First-principles data

crystal	symmetry	system	functional	remark	result
CoCuAl6	Pmmm	neutral copper-on-cobalt antisite, 32-atom supercell, referenced to the pure elements	r²SCAN+rVV10	-	formation energy 0.49 eV
ZrCoSi	Pnma	gallium on the silicon site, substituted fraction x = 1/8	vdW-DF-C09	-	density of states within about 0.4 eV of the Fermi level 0.712 states/eV per atom
YH2Cl (11-20) surface	P6/mmm	7.6 Å thick film	hybrid DFT (HSE06)	-	electron affinity 2.92 eV
Sc4HfTiO10	Cm	neutral O vacancy (site 5 of 10), 48-atom cell	DFT (r2SCAN)	-	calculated widest gap near the Fermi level 3.299 eV; calculated gap between filled and empty levels 0.341 eV
LaTi2FeO6	R3	neutral iron-on-lanthanum antisite, 40-atom supercell	hybrid DFT (HSE06)	doubtful	net spin moment of the cell 17 μB; largest spin moment on one atom 3.729 μB
ordered In0.6Ga0.4Te	C2/m	-	DFT (r2SCAN)	-	lattice constant a 7.469 Å; lattice constant b 4.314 Å; lattice constant c 17.80 Å; density 6.562 g/cm³; mean distance to the nearest neighbour 3.031 Å; β of the conventional cell 98.12 °
PdAu4In	-	thin film exposing the (100) face, ≈9-Å-thick layer with the outermost Au substituted by Ag, indices in the ordered crystal's lattice basis	hybrid DFT (HSE06)	doubtful	density of states within about 0.2 eV of the Fermi level 0.384 states/eV per atom
Mg3InO	Pm-3m	-	HSE12s	-	calculated band gap 0.00 eV